Q: What does HSE06 give for Ag2CdSiS2Se2 (C2)?
A: The ΔE_f is -0.51 eV atom⁻¹.